First-principles data

Task: estimate the LAK on r2SCAN geometries result for an O atom (bonded to 3 In and 1 Zn; 2.53 Å from the defect) at an O vacancy holding one H (charge -1; as H on metal; the missing O was bonded to 3 In and 1 Ga; nearest metals Ga at 1.5 Å, Zn at 1.9 Å, Ga at 2.2 Å, Zn at 3.2 Å and Ga at 3.3 Å) in amorphous InGaZnO4 (remark: such values missed their lab check; a learned potential made the glass; metals trap two of the electrons, and in HSE06 such forms are almost never as stable as charge +1).
Answer: C_Q(¹⁷O) 2.92 MHz